First-principles data

transition-state theory on ωB97M-V//r2SCAN+rVV10 gives diethylzinc adsorbed on a full inhibitor layer of (dimethylamino)trimethylsilane (bound by SiMe3(NMe2) + H* → SiC3H9* + C2H7N; 2.8 per nm²) on amorphous SiO2 with 4.1 OH per nm² (1.45 nm² cell, gas at 10 Pa) (remark: not checked against measurements; one patch of a glass that a learned potential made; the slab has a lower form; with estimated vibrations) a lg θ_eq for molecular adsorption at 250 °C, with no reactions considered of -7.7. transition-state theory on r2SCAN+rVV10 gives trimethylamine adsorbed on bare copper(111) (A = 0.88 nm², P = 10 Pa) a lg θ_eq for molecular adsorption at 250 °C, with no reactions considered of -3.1.